At the HSE06 (partly with r2SCAN force constants) + T-matrix and Boltzmann transport level, a substitutional Cu impurity (Cu_Si) in Si (N_defect = 1e20 cm^-3, charge state -1, free-carrier scattering omitted) (remark: the same calculation in r2SCAN missed its lab check on dopants that give free carriers; rough, as its electronic state depends on the k-points; the force constants are rough) shows a lattice thermal conductivity (T = 300 K, boundary mean free path Λ_b = 20 nm) of 11.8 W/m-K, a lattice thermal conductivity (T = 300 K, boundary mean free path Λ_b = 100 nm) of 20.1 W/m-K and a lattice thermal conductivity (T = 300 K, boundary mean free path Λ_b = 1000 nm) of 27.3 W/m-K. At the transition-state theory on optB88-vdW//r2SCAN+rVV10 level, HfCl4 adsorbed on a full inhibitor layer of benzoic acid (bound by PhCOOH + NH2* → C7H5O2* + NH3; 4.3 per nm²) on a-Si3N4 with 4.3 NH2/nm² and 4.3 NH/nm² (A = 1.16 nm² per cell) (remark: not checked against measurements; one patch of a glass that a learned potential made; the slab has a lower form; with estimated vibrations) shows a log10 of the molecular desorption rate constant in s⁻¹ at 150 °C of 11.4, a log10 of the molecular desorption rate constant in s⁻¹ at 250 °C of 12.4 and a log10 of the molecular desorption rate constant in s⁻¹ at 350 °C of 13.0. According to harmonic transition-state theory on RPBE//rev-vdW-DF2, the reaction TaF2* + H* → TaF* + HF* on Si-terminated TaSi2(10-12) (remark: the saddle is only one stage's, and another may be higher; DFT didn't follow the whole path) has a base-10 logarithm of the per-site forward rate constant in s⁻¹ at 200 °C and unit coverages of -2.1, a base-10 logarithm of the per-site forward rate constant in s⁻¹ at 300 °C and unit coverages of 0.6, a base-10 logarithm of the per-site forward rate constant in s⁻¹ at 400 °C and unit coverages of 2.4 and a log10(k_rev/s⁻¹) at 300 °C, per site at unit coverages of 8.1. At the r2SCAN-D4//ωB97X-D3(BJ) level, AsH(OH)⁻ formation by electron attachment to gas-phase AsH2(OH) with loss of a neutral hydrogen atom (remark: not checked against measurements) shows a thermochemical reaction threshold ΔE(0 K) of 1.98 eV. At the rev-vdW-DF2 level, the band of the bend of OH bonded to two Al (one mode per cell) at the reacting site before the step O-MoF5* + H2O → O-MoF4(OH)* + HF (earlier: MoF6 binds at O-H and loses F as HF) on hydroxylated α-Al2O3(0001), with 15.3 bridging OH per nm² (1.4 nm² cell) (remark: such values missed their lab check in r2SCAN+rVV10; less sure, as it couples to atoms that were held) shows a harmonic frequency ω of 874 cm^-1. At the r2SCAN on r2SCAN+rVV10 geometries level, a Cl atom (bonded to B; accepting an H bond from O) of intact adsorbed BCl3 on surface-hydroxylated m-HfO2(-111) (2.3 OH_t and 2.3 OH_br per nm²) (coverage = 0.76/nm2) (remark: a bond of the surface opens) shows a Cl Bader charge (ground state) of -0.72 e, a Q_Bader of Cl (final state, incl. core-hole charge) of 0.04 e and an adsorbate's uptake of Bader electrons in response to core ionisation (overstates the charge transfer) of 0.15. According to RPBE//rev-vdW-DF2, the reaction CHOH* → COH* + H* on Mo/N-terminated β-Mo2N(001) (remark: the program warned about an electronic state; only an estimate, as no saddle converged) has an activation energy from the adsorbed reactant of 0.25 eV. According to r2SCAN+rVV10, the reaction NMe2* → MeN=CH2* + H* (ligand's decomposition on a metal; following HNMe2 → NMe2* + H) on clean (110) surface of Mo (A = 1.12 nm² per surface cell) has a Bader atomic charge Q(N) of the reacting atom in the transition-state structure of -1.18 e, a Bader atomic charge Q(C) of the reacting atom in the transition-state structure of 0.11 e and a Bader atomic charge Q(H) of the reacting atom in the transition-state structure of -0.18 e. At the HSE06 (relaxed in HSE06) level, interstitial F in amorphous InGaZnO4 (at a site where it rests at charge -1 as a fluoride ion, with F bonded to Zn at 2.16 Å, In at 2.24 Å, Fermi level at the conduction band minimum, against ½F2) (remark: a learned potential made the glass; not checked against measurements; one site in one model) shows a formation energy of the defect in the -1 charge state of -3.13 eV. According to r2SCAN+rVV10, a free-standing (111) film of 3 cation layers cut from polar orthorhombic (Pca21) Hf0.5Zr0.5O2 (polar axis c, Hf and Zr in alternate planes, with 4 × (O replaced by 2 F) on each face per 45 Å² cell) (remark: not checked against measurements; it may have no barrier to the lower form; only metastable; the k-mesh can miss a band edge) has a bulk-referenced electron affinity (positive polarization face) of 4.62 eV and an electron affinity of the P− face measured from the bulk E_C of 4.45 eV. At the LAK on r2SCAN geometries level, a Zn atom (bonded to 4 O at 1.94 to 2.18 Å) in a-GaZnO (Ga:Zn = 1:1) (sample 2, generated by quenching, no defect introduced) (remark: such values missed their lab check; a learned potential made the glass) shows a zinc-67 quadrupolar coupling C_Q of 25.5 MHz. According to rev-vdW-DF2, CH2* on Si-terminated IrSi(011) (setting with b < a < c) (remark: this method missed its lab check) has a formation energy referenced to gas-phase CH4 and H2 of 0.72 eV. According to r2SCAN+rVV10//rev-vdW-DF2, the reaction CH3OH* → CH3O* + H* on Ru(0001) (remark: not checked against measurements) has a reaction energy with each species adsorbed separately of -0.77 eV. According to RPBE ΔSCF on r2SCAN+rVV10 geometries, a C atom (bonded to 2 H, C and Zn, and to Ti of the surface; one of 2 alike) of intact adsorbed ZnEt2 on bare C54-TiSi2(001) (coverage 0.64 per nm²) (remark: its lab check passed, but had no case like this; the thin slab distorts; the surface is metastable, as it has a lower form) has a C 1s core-level binding energy (CLBE, Fermi-level reference, aligned to one measured peak) of 284.09 eV. At the PBEsol on rescaled r2SCAN geometries (VASP) level, Cd on B's site at the coherent twin boundary on (111) in BP (F-43m) (a rotation twin, charge -1) (remark: not checked against measurements; uncertain by about 0.005 eV from the potential step across the fault) shows a dopant segregation energy at the site closest to the fault plane, taken from the side of the polar fault with the lower dopant energy, negative values meaning segregation is favored of -0.191 eV. At the BEEF-vdW on rescaled rev-vdW-DF2 geometries level, I in place of one Al atom 2.9 Å below the Al-terminated NiAl(100) surface (remark: the same calculation in rev-vdW-DF2 missed its lab check on pure metals; the clean slab may be magnetic) shows an E_f(I_Al) vs. HI(g) − 0.5 H2(g) and solid Al of 4.50 eV. At the r2SCAN+rVV10 level, the band of the O-H stretch of OH bonded to Si (4 modes per cell) on hydroxylated (101) face of α-cristobalite SiO2 with 4.9 OH nm⁻² present as single silanols (in-plane cell area of 1.6 nm²) shows an average length of the stretching bonds of 0.964 Å and a longitudinal interatomic force constant (Cartesian IFC) of the bond of 48.8 eV/Å². According to RPBE//r2SCAN+rVV10, the reaction O(surface) + Cl2(g) → 2 Cl(surface) + 1/2 O2(g) on Cl-substituted bixbyite In2O3(111) (initially bare, 1.7 O nm⁻² replaced, 2 Cl for each) (surface area of 1.78 nm² per cell) (remark: not checked against measurements) has an avg. reaction energy, zero to current coverage of -1.56 eV. At the CCSD(T)//ωB97X-D3(BJ) level, the gas-phase dissociative electron attachment e⁻ + InMe2(OiPr) → InMe(OiPr) + CH3⁻ (remark: not checked against measurements) shows a thermochemical reaction threshold ΔE(0 K) of 2.61 eV. According to CCSD(T)//ωB97X-D3(BJ), Br⁺ fragment ion production via e⁻ + SiHClBr2 → SiHClBr + Br⁺ + 2e⁻ in the gas phase (remark: not checked against measurements) has a thermochemical reaction threshold ΔE(0 K) of 15.58 eV. According to r2SCAN, an O atom (of a hydroxyl; neighbours Ga at 1.97 Å (which has 5 O), Ga at 2.14 Å (5 O), Ga at 2.16 Å (4 O); H at 1.001 Å; 1.0 Å from the defect) at interstitial H (charge -1; as a hydroxyl; nearest metals Ga at 2.6 Å, Ga at 2.6 Å, Ga at 2.8 Å, Ga at 2.8 Å and Ga at 2.9 Å) in amorphous-phase Ga2O3 (remark: not checked against measurements; a learned potential made the glass; metals trap two of the electrons, and in HSE06 such forms are almost never as stable as charge +1; without the cell's charged background, about 0.2 eV higher per unit of positive charge; with the core hole its sign may differ) has an O 1s binding energy shift without final-state effects, relative to the O average in the defect-free film of 0.20 eV and an initial-state ΔBE(O 1s) vs. the same atom without the defect of -0.55 eV. At the HSE06 on r2SCAN geometries level, an O atom (bonded to 1 In and 2 Ga; 3.53 Å from the defect) at interstitial H (charge -1; as a hydroxyl; nearest metals Zn at 2.3 Å, Zn at 2.5 Å, In at 2.5 Å, In at 2.8 Å and Ga at 3.0 Å) in a-InGaZnO (In:Ga:Zn = 3:1:1) (remark: such values missed their lab check; a learned potential made the glass; metals trap two of the electrons, and in HSE06 such forms are almost never as stable as charge +1; includes a lasting rearrangement of the glass) shows an oxygen-17 quadrupolar coupling C_Q of 6.27 MHz. According to r2SCAN+rVV10, the reaction GeH3* → GeH2* + H* (decomposition of an adsorbed fragment; the group's H moves to a surface Si atom that is three or more bonds from its site, and its Ge atom bonds to a surface Si atom that is two bonds from its site) at the two atoms of one dimer (Si-GeH3 and Si-H) on otherwise uncovered Si(001)-2×1 surface, one C atom buried just below the reacting site (A = 2.36 nm² per surface cell) (remark: not checked against measurements; other bonds change too) has an energy change of the reaction of -1.61 eV. According to ωB97M-V//ωB97X-D3(BJ), gaseous FeI2(CO)3 (name: tricarbonyldiiodoiron) (remark: a ground state's spin is unsure) has a spin multiplicity of the lowest electronic state of 3. According to LDA, polar o-Hf0.5Zr0.5O2 with 3.12% of the cations replaced by Mg and 1.56% of the O sites left vacant as compensation ((001) epitaxial film, +1% biaxial strain, alloy modeled by one Zr16Hf15MgO63 SQS) (remark: not checked against measurements) has a calculated VBM–CBM gap (counting any defect levels) of 3.62 eV. According to HSE06, interstitial Cu in 1T-HfS2 (P-3m1) has a nearest-neighbour Cu–S distance, charge state +1 of 2.25 Å. At the r2SCAN level, a pair made of Si incorporated on the La sublattice and a La vacancy (Si_La–V_La) in A-type La2O3 (lowest-energy configuration for each charge state) (remark: not checked against measurements) shows a relaxation volume ΔV_rel of the -2 charge state, Fermi energy at the valence band edge of -4.9 Å3, a relaxation volume at charge -2, Fermi level at the bottom of the conduction band of -5.5 Å3, a dE_f/dε_∥ ((001) biaxial strain, tension positive, charge state -2, E_F = E_VBM) of 167 meV/%, a strain derivative of the defect formation energy for uniaxial stress along [100] (tensile strain positive), charge state -2, E_F at the VBM, minimum over defect orientations of 12 meV/% and a max ∂E_form/∂ε for [100] uniaxial stress, tension positive, maximum taken over orientations, charge state q = -2, ε_F = VBM of 42 meV/%. According to r2SCAN, a pair of substitutional molybdenum (replacing copper) and interstitial hydrogen atoms in Cu (Fm-3m) (supercell of 108 sites, pair distance 3.22 Å, 3 shared host neighbours, H with 6 neighbouring Cu) has a relaxation volume change ΔV_rel on pairing of 0.2 Å3, a greatest distance moved by a host atom of 0.06 Å, a net Bader charge of molybdenum of 0.54 e, a closest Mo-Cu contact of 2.55 Å, an offset Δr(Mo) from the lattice site of 0.05 Å and a net Bader charge of hydrogen of -0.26 e. According to ωB97X-D3(BJ), the reactant complex of the gas-phase oxidative addition Mo(CH2CHCH2)Cp(CO) + HI → MoH(CH2CHCH2)CpI(CO) (in the singlet electronic state) has an I–H distance (bond broken in the reaction) of 1.62 Å, a Mayer bond order (MBO) of the I–H bond cleaved during the reaction of 0.93, a Mo–I distance (bond formed in the reaction) of 2.72 Å, a Mayer bond order of the Mo–I bond formed in the reaction of 0.64, a Mo–H distance (bond formed in the reaction) of 3.54 Å and a Mayer bond order of the Mo–H bond formed in the reaction of 0.02. According to ωB97M-V//ωB97X-D3(BJ), the gas-phase dissociation SnMe(NMe2)3⁻ → Sn(NMe2)3⁻ + CH3 (remark: not checked against measurements) has a dissociation energy at 0 K of 0.46 eV. At the binary-encounter-Bethe (BEB) theory on Hartree-Fock orbitals with an ωB97M-V threshold level, gaseous SiH2(NCMe) (name: (acetonitrile)dihydridosilicon) (remark: not checked against measurements) shows a total ionization cross section at an incident electron energy of 50 eV of 10.8 Å², a total ionization cross section at an incident electron energy of 70 eV of 10.9 Å², a total ionization cross section at an incident electron energy of 100 eV of 10.3 Å², a total ionization cross section at an incident electron energy of 200 eV of 7.81 Å², a total ionization cross section at an incident electron energy of 500 eV of 4.45 Å² and a total ionization cross section at an incident electron energy of 1000 eV of 2.67 Å². At the HSE06 on r2SCAN geometries level, an O atom (bonded to 3 In and 1 Ga; 3.62 Å from the defect) at interstitial H (charge -1; as a hydroxyl; nearest metals In at 2.6 Å, Zn at 2.7 Å, In at 2.7 Å, In at 2.7 Å and In at 2.8 Å) in a-InGaZnO (In:Ga:Zn = 2:1:2) (remark: such values missed their lab check; a learned potential made the glass; it may ionize in a larger cell; metals trap two of the electrons, and in HSE06 such forms are almost never as stable as charge +1; includes a lasting rearrangement of the glass) shows an oxygen-17 quadrupolar coupling C_Q of 5.08 MHz.